{"compound": "ZnO", "space_group": "P6_3mc, No. 186", "system": "S_O at the PSF on the (11-20) plane, fault vector 1/2[1-101], defect charge q = 0", "method": "HSE06 on r2SCAN geometries", "remark": "not checked against measurements", "segregation energy (on the site nearest the fault plane, negative if bound) [eV]": -0.127}
{"compound": "TaC", "space_group": "Fm-3m, No. 225", "system": "V_C–F complex", "method": "DFT-r2SCAN", "remark": "not checked against measurements", "log10 of the vacancies per host atom needed to trap half of the F (100 °C)": -64.6, "log10 of the vacancies per host atom needed to trap half of the F (400 °C)": -35.7, "log10 of the vacancies per host atom needed to trap half of the F (800 °C)": -22.3}
{"compound": "amorphous InGaZnO4 of low density (5.24 g/cm³)", "system": "O atom (bonded to 1 In, 1 Ga and 1 Zn; 2.26 Å from the defect) at interstitial H (charge -1; as H on metal; nearest metals Ga at 1.6 Å, Ga at 1.8 Å, Ga at 2.6 Å, Zn at 2.7 Å and Zn at 3.4 Å)", "method": "LAK on r2SCAN geometries", "remark": "such values missed their lab check; a learned potential made the glass; usually not the lowest form at this charge", "quadrupole coupling C_Q of ¹⁷O [MHz]": 4.71}
{"compound": "amorphous SiO2 with 4.1 OH/nm²", "system": "band of the Si-O stretch of OH bonded to Si (mixed with the motion of the slab's own bonds; the lower in wavenumber of 2 such; one mode per cell) at the reacting site before the step O-H* + SiH2I2 → O-SiH2I* + HI, supercell cross-section 1.5 nm²", "method": "r2SCAN+rVV10", "remark": "one small patch, and a learned potential made the glass", "mean length of the stretching bonds [Å]": 1.633, "Cartesian force constant between the bond's two atoms (along the bond) [eV/Å²]": 25.9}